crystal  symmetry  method  remark  formation enthalpy [eV/atom]
chalcopyrite silver aluminum selenide  -  SCAN  doubtful: it includes the strain energy of another functional's geometry  -0.70
AlGa₃Sb₂PN  #6  BEEF-vdW  -  -0.16
FeCoScGe₂  #119  HSE06 hybrid DFT  -  -0.14
LiPS  #11  rSCAN  doubtful: it includes the strain energy of another functional's geometry  -0.74
Sn₂CaSrTe₄  #10  PET-OMat-S (machine-learned potential)  -  -0.96
YMo2Al4  I4/mmm  r2SCAN meta-GGA  -  -0.43
HgMg₄SeTe₄  #44  DFT (PBEsol)  -  -0.72
AlIn₃N₃P  #156  r²SCAN+SOC  -  -0.26
Mo₃N  #182  MACE-MPA-0 (machine-learned potential)  -  -0.15
ordered PbS₀.₂Te₀.₈  #166  DFT (PBEsol)  -  -0.40
ZrRhPtIn  I-4m2  DFT (PBEsol)  -  -0.79
half-Heusler NbIrGe  F-43m  TM  -  -0.59
TiSiCSn  #160  r2SCAN meta-GGA  -  0.54
Al₂Ag₃Ca  #65  DFT-LDA  -  -0.33
PbSiGe₄  #9  HSE06 hybrid DFT  -  0.13
PbAl2ZrO6  P-3m1  r2SCAN meta-GGA  -  -2.73